Simulation summary

pristine Mo(110) compared to a-SiO2 with a surface OH density of 4.1 per nm², initial uptake of bis(acetylacetonato)dicarbonylruthenium with no inhibitor, partial pressure of the precursor: 10 Pa / transition-state theory on optB88-vdW//r2SCAN+rVV10 (no better than guessing on published processes) (remark: r2SCAN+rVV10 missed its lab check on sticking probabilities; first steps on ideal surfaces, not a film's selectivity; one patch of a glass that a learned potential made; the slab has a lower form; this approach missed its lab check on selectivity; uptake on Mo(110) may be too high; uptake on SiO2 is rough) / log10 of the uptake selectivity for Mo(110) over SiO2 (ratio of rates) at 250 °C: 9.8 / log10 of the uptake selectivity for Mo(110) over SiO2 (ratio of rates) at 350 °C: 8.8